* BeSr2Ba2O5 in Pmc21: r2SCAN meta-GGA volume 17 Å³ per atom
* Mo7Ni3O20 in Cmmm, double counting: following, bands: r2scan, kelvin: 600: r2SCAN+DMFT at 600 K magnetic ions' share of the states at the poorer edge of that gap 0.00 %
* ZrZn2S4 in Pnnm: r2SCAN+rVV10 formation energy -1.3 eV per atom
* AlIn2O4 in C2/m: r2SCAN meta-GGA net magnetic moment 0.0 μB per atom
* InSb in C2/m: r2SCAN+rVV10 net magnetic moment 0.0 μB per atom
* RuTlO3 in Fd-3m: r2SCAN meta-GGA formation energy -1.0 eV per atom
* NiAgY2O5 in Pbcm: r2SCAN+U volume 14 Å³ per atom
* CoFe4Y5B5 in P4/n: r2SCAN meta-GGA volume 16 Å³ per atom
* K5BaNb6O18 in P4/mmm: r2SCAN meta-GGA net magnetic moment 0.0 μB per atom
* CoGaB in C2/m: r2SCAN meta-GGA formation energy -0.2 eV per atom
* OsFe5SrO11 in P63mc: r2SCAN+U bulk modulus 134 GPa
* Mn2RbAsTe in I4mm: the RPA on the spins' coupling (on r2SCAN+U's orbitals) lead of parallel spins by the RPA -287 meV per magnetic atom, coupling across one anion by the RPA -71.7 meV